HISS gives Sn on Ga's site near the interface of amorphous Al2O3 on β-Ga2O3(-201) (0.5 Å into the β-Ga2O3 from interface 1) (remark: one site in one model; shallow levels aren't counted) a stable charge with the Fermi level at the VBM of β-Ga2O3 of 1 e and an equilibrium charge state for E_F at E_C of β-Ga2O3 of -1 e.
r²SCAN+rVV10 predicts that a short-circuited Rh(001)/KNbO3(001)/Rh(001) capacitor with a tetragonal P4mm film (16 cation planes thick, ending in NbO2 below and KO above, fcc Rh strained to fit the film, abrupt single-domain model, polarized toward the top interface, reached by spontaneous reversal from the opposite polarity, planes counted from the interface that the polarization points away from) (remark: not checked against measurements) has an average Bader charge of the cations in cation plane 1 of 2.57 e, an average Bader charge of the cations in cation plane 2 of 0.83 e, an average Bader charge of the cations in cation plane 3 of 2.84 e, an average Bader charge of the cations in cation plane 4 of 0.83 e, an average Bader charge of the cations in cation plane 5 of 2.85 e and an average Bader charge of the cations in cation plane 6 of 0.83 e.
r²SCAN + one-dimensional multiphonon theory with HSE06 coupling gives Cl on N's site in wurtzite AlN (P63mc) (net spin 0 μB at charge 0 and 1 μB at charge -1) (remark: such values missed their lab check badly, and real capture can be far faster) a σ_n(T = 300 K) for direct multiphonon capture of an electron at a defect of charge 0 of 1e-19 cm².
rev-vdW-DF2 gives CH3 adsorbed on Al-terminated θ-CuAl2(001) precovered with 2.2 Me-amd per nm² (1.83 nm² cell, Me-amd: N,N'-dimethylacetamidinate) (remark: the layer has a lower arrangement that the search missed) a shortest C–Al bond length between adsorbate and surface of 2.02 Å and a C–H bond length in the adsorbate of 1.10 Å.
PBEsol ΔSCF on r²SCAN+rVV10 geometries predicts that a Hf atom (in C11H22HfN3; bonded to 3 N and 5 C, and to N of the surface) of reacted HfCp(NMe2)3 (split into C11H22HfN3 (on N and Si) and H (on N)) on bare β-Si3N4(0001) (coverage 0.67 per nm²) (remark: its lab check passed, but had no case like this; the surface is metastable, as it has a lower form; its calibration, in a metal, may not carry over; other products may be lower; less sure for a transition metal in a compound) has a Hf 4f7/2 core ionization energy (relative to the vacuum level of the surface with no adsorbate, calibrated using one experimental peak) of 21.84 eV.
r²SCAN+rVV10 on rescaled rev-vdW-DF2 geometries gives bulkward diffusion of F at C54-phase TiSi2(131) (Si/Ti termination) (axes a < b < c, the most weakly bound atom of an adsorbed layer of 9.5 F atoms/nm² (7 per cell), with the others left on the surface, from its most stable site on the surface to that up to 2.15 Å deep) (remark: not checked against measurements; metastable, as a structure with a displaced host atom lies lower; the saddle leads to a state with another adatom moved) an overall activation energy (no ZPE) of 3.39 eV.
r²SCAN+rVV10 gives Al,V co-doped antipolar orthorhombic Pbca HfO2 with 3.12% Al and 3.12% V on the cation sites (stress-free, one quasi-random Hf30AlVO64 cell) an effective coordination of O atoms of 3.4 and an average length of bonds to O of 2.112 Å.
optB88-vdW on rev-vdW-DF2 geometries predicts that an ordered monolayer of the thiol C12H26S (R-SH → RS* + ½ H2, R = dodecyl) on adsorbate-free Co(0001) surface (4.76 molecules per nm², 1 per cell) (remark: not checked against measurements) has a reaction energy per molecule relative to the uncoated surface and gas-phase molecules (negative = favorable) of -2.99 eV.
r²SCAN predicts that Si on Al's site next to interstitial O in α-Al2O3 (R-3c) (charge -3, C1 symmetry, local vibrational mode: the only one found about its light atoms, mostly of atoms other than the defect's Si and O) (remark: its lab check passed, but had no case like this; may depend on the cell's size and k-points) has a harmonic ¹⁶O → ¹⁸O isotope shift for the defect O atom of -3.7 cm-1 and a harmonic isotopic shift on replacing ¹⁶O with ¹⁸O at a site 1.78 Å from the defect's Si of -25.2 cm-1.
r²SCAN predicts that a Ga atom (with a share of the trapped electrons; neighbours O at 1.89, 1.90 and 1.93 Å; nearest metal Ga at 2.63 Å; 1.65 Å from the defect) at an O vacancy (charge 0; the missing O was bonded to 3 Ga; nearest metals Ga at 1.6 Å, Ga at 1.7 Å, Ga at 2.3 Å, Ga at 3.2 Å and Ga at 3.3 Å) in non-crystalline Ga-Zn oxide of metal composition Ga:Zn = 5:1 (remark: such values missed their lab check; a learned potential made the glass; includes a lasting rearrangement of the glass) has a ⁷¹Ga quadrupolar coupling constant C_Q of -18.8 MHz and an EFG asymmetry parameter η of 0.45.
r²SCAN predicts that S_C–C_i in 4H-SiC (on the hexagonal site of C, net spin 0 μB at charge +2 and 1 μB at charge +1) (remark: it has rearranged away from the named sites; the pair isn't bound at some charges; such energies were too low in their lab check) has a vertical emission energy for recombination of a conduction band electron with the defect in charge state +2 of 1.21 eV and a vertical optical ionization energy, hole to the valence band, initial charge state +2 of 1.39 eV.
r²SCAN on HSE06 geometries predicts that As_Ga in beta-Ga2O3 (charge +1, spin 1/2, on the Ga site with 4 O at a mean 1.84 Å, about Cs symmetry, nucleus: O with 1 As at 1.80 Å and 2 Ga at 1.96 Å, 1.8 Å from the atom with the most spin) (remark: this charge is never the stable one) has a site spin magnetisation (Voronoi-cell integration) of 0.187 electrons.
r²SCAN+rVV10 predicts that a shorted capacitor of tetragonal (P4mm) KNbO3 (001) between V(001) electrodes (17 cation planes thick, ending in KO, bcc V strained to fit the film, started as one domain) (remark: not checked against measurements) has a lower principal misfit strain in the electrode fitted to the film (+ tensile, − compressive) of -5.8 % and a first principal strain ε_1 of the electrode lattice-matched to the film (tension positive) of -5.8 %.
rev-vdW-DF2 predicts that an ordered monolayer of the thiol C8H18S (R-SH → RS* + ½ H2, R = octyl) on adsorbate-free Al(111) surface (4.84 molecules per nm², 1 per cell) (remark: not checked against measurements) has a work function of the bare surface of 4.30 eV.
ωB97X-D3(BJ) gives the product complex of the gas-phase ligand exchange Sb(N(CH3)2)3 + Zn(C2H5)2 → Sb(N(CH3)2)2(C2H5) + Zn(N(CH3)2)(C2H5) (singlet) an entropy with respect to the infinitely separated reactants (298 K, 1 bar) of -196.5 J/(mol K), a nitrogen–zinc interatomic distance for the additional bond joining the reactants of 2.12 Å, a MBO of the extra N–Zn bond between the two reactants of 0.33 and a Σq_Hirshfeld (atoms of reactant 1) of -0.12 e.
r²SCAN predicts that a free-standing 1.35 nm thick (100) film of HfN (Fm-3m) (6 atomic layers) (remark: not checked against measurements) has an excess energy with respect to bulk at 0 K of 0.173 eV/atom and an excess energy per unit nominal surface area at 0 K of 1.64 J/m^2.
r²SCAN gives a single added Ni atom in borophosphosilicate glass of composition B:P:Si = 3:2:14 (charge 0, mean over cells) (remark: the glass is a bond-switching model; an electronic state is unsure) a QTAIM charge of Ni at the transition state of migration of 0.37 e, a net spin moment at the transition state of migration of 0.0 Bohr magnetons, a NN distance of Ni (migration transition state, TS) of 1.97 Å and a deformation energy of the glass at the diffusion transition state of 1.83 eV.
HSE06 gives P_i in ordered AlSb0.5As0.5 (P-4m2) (an ordered alloy, with the pure elements as reservoirs) (remark: a lower state may be missing; not checked against measurements) a defect formation energy at mid-gap of 2.27 eV, a most stable charge state with the Fermi level at midgap of 0.00 e, a formation energy in the +1 charge state with the Fermi level at the valence band maximum of 1.82 eV, a formation energy in the 0 charge state with the Fermi level at the valence band maximum of 2.27 eV and a formation energy in the -1 charge state with the Fermi level at the valence band maximum of 3.00 eV.
HSE06 at r²SCAN's lattice predicts that B_Mg–F_O in MgO (magnesium oxide) (Fm-3m) (charge +2, Cs symmetry) has a mean separation of the defect's boron atom from 3 neighbouring oxygen atoms of 1.399 Å and a mean separation of the defect's fluorine atom from 3 neighbouring magnesium atoms of 2.114 Å.
PBE0-D3(BJ)/SMD//B3LYP-D4 predicts that HF-mediated Zn–Te bond scission in the ZnTe model cluster Zn(OH)(H2O)2-TeH in water (3 further explicit waters, etchant at 1 mol/L, a path on which the metal first binds the new group) (remark: this method missed its lab check; a structure keeps a stray imaginary mode; includes the metal's uptake of water; the metal may hold too few waters) has a Gibbs energy at 25 °C of the second transition state, where the zinc–tellurium bond breaks, referenced to infinitely separated reactants of 14.2 kJ mol⁻¹.
r²SCAN+rVV10 gives initially clean Nb(110) after adsorption of 9.8 Br atoms per nm² (0.92 nm² cell) an initial mean Bader charge of surface Nb later bonded to 3 added Br of -0.10 e, a ⟨q_Bader⟩ after modification, surface Nb coordinated by 3 added Br of 0.42 e, a mean d(Nb–Nb) of intact back bonds, pre-modification, surface Nb receiving 3 added Br of 2.827 Å and a mean Nb–Nb back-bond length after modification, intact back bonds of surface Nb bonded to 3 added Br of 2.889 Å.
rev-vdW-DF2 predicts that a 5-atom Zn cluster on CH3-terminated Si(111), with one CH3 per top-layer Si atom (lowest form found, unreacted with the surface) (remark: the same calculation in r2SCAN+rVV10 missed its lab check) has a cluster binding energy per atom vs. separated adatoms on the surface (positive = bound) of 0.15 eV, an adatom detachment energy (one atom, final state an isolated adatom) of 0.15 eV, a formation energy per metal atom (reference: bulk metal) of 0.86 eV, an E_b = (E_slab + n E_atom − E_cluster/slab)/n of 0.24 eV and a dissociation energy into adsorbed 3-atom and 2-atom clusters of 0.49 eV.
HSE06 (partly with r²SCAN force constants) + T-matrix and Boltzmann transport predicts that C_O in monoclinic ZrO2 (P21/c) (threefold O site, charge -2, no free-carrier scattering, 1e20 defects/cm³, 300 K, relaxation-time approximation) (remark: the same calculation in r2SCAN missed its lab check on dopants that give free carriers; the defect's scattering is probably a little low; the host's anharmonic force constants fit less well than usual) has a 50% accumulation frequency of the lattice thermal conductivity of 2.8 THz and a phonon mean free path at 50% cumulative thermal conductivity of 22 nm.
r²SCAN predicts that an O atom (bonded to 3 Ga; to 1 In and 2 Ga without the defect; 1.95 Å from the defect) at interstitial H (charge -1; as a hydroxyl; nearest metals Ga at 2.4 Å, Ga at 2.5 Å, In at 2.6 Å, In at 2.9 Å and Ga at 3.3 Å) in amorphous oxide with a metal composition of In:Ga:Zn = 3:2:1 (remark: such values missed their lab check; a learned potential made the glass; metals trap two of the electrons, and in HSE06 such forms are almost never as stable as charge +1) has a ¹⁷O NMR quadrupolar coupling parameter C_Q of 3.78 MHz and an EFG asymmetry parameter η of 0.71.
r²SCAN ΔSCF on HSE06 geometries predicts that an In atom (bonded to 5 O at 2.04 to 2.34 Å; 2.2 Å from the defect's centre; 3.1 Å into the amorphous In3GaZn2O8 from the interface) at an O vacancy (charge +2; 4.0 Å into the amorphous In3GaZn2O8 from the interface) in a stack of HfO2 on In3GaZn2O8 (both amorphous) (remark: atoms' shifts narrowly missed their lab check; one small model of the interface; atoms move off their sites; the defect has rebonded away from its first site) has an In 3d CLS vs. mean BE inside defect-free a-In3GaZn2O8 of 0.83 eV.
PBEsol predicts that Pd-doped Σ11 (113)[1-10] symmetric tilt grain boundary in fcc Rh (one solute atom per 0.84 nm²) (remark: the same calculation in r2SCAN missed its lab check) has a ΔE_seg for the most stable segregation site, bulk Rh substitutional reference (negative = attractive) of -0.16 eV.
rev-vdW-DF2//r²SCAN+rVV10 gives the (0001) surface of GaN, three quarters of its topmost gallium atoms capped by OH and the remainder by H2O, following adsorption of 7.6 HCl per square nanometer (1.05 nm² cell) (remark: a rebuilt layer, which a real surface needn't reach; the polar slab has an unscreened field; the starting surface has a lower form) a surface-modification-induced change in vacuum level relative to the electrostatic potential at the slab center of 1.20 eV.
DD-RSH-CAM gives Ti_Zn in zinc blende ZnS (remark: this method missed its lab check) a highest stable charge q of 2 e and a minimum stable charge q_min of 0.00 e.
LAK on r²SCAN geometries gives a Zn atom (bonded to 4 O at 1.92 to 2.01 Å) in non-crystalline Ga-Zn oxide of metal composition Ga:Zn = 1:2 (defect-free, quenched sample 7) (remark: such values missed their lab check; a learned potential made the glass; the sign means little, as η is near 1) a ⁶⁷Zn quadrupole coupling constant (C_Q) of 15.2 MHz.
r²SCAN gives TaN (tantalum nitride) (P-62m) (ε-phase structure, in tension along [2-1-10], other stresses relaxed) a separation of the tantalum–nitrogen neighbours most extended by the load at 20.6% applied tensile strain of 2.623 Å, a separation of the tantalum–nitrogen neighbours most extended by the load at 20.9% applied tensile strain of 2.702 Å, a separation of the tantalum–nitrogen neighbours most extended by the load at 21.2% applied tensile strain of 2.812 Å and a separation of the tantalum–nitrogen neighbours most extended by the load at 22.5% applied tensile strain of 4.172 Å.
rev-vdW-DF2 gives the reaction cyclo[CH(SiI2)CHCHCHCH]* → (Cp)* + SiI2* on Mo/Si-terminated tetragonal MoSi2(110) (remark: not checked against measurements) a Δ_rE for separately adsorbed species of 0.30 eV.
HSE06 gives La_Hf–Ti_Hf in ordered Hf0.5Zr0.5O2 (Pc) (polar orthorhombic phase, Hf and Zr in alternate (001) planes, charge 0, spin 1/2, about C1 symmetry, nucleus: Ti with 7 O at 1.86 to 2.40 Å, part of the defect, 2.16 Å from the atom with the most spin) (remark: not checked against measurements; a lower, rearranged state exists) a ⁴⁷Ti quadrupolar coupling constant of 38.9 MHz and an EFG asymmetry parameter η of 0.89.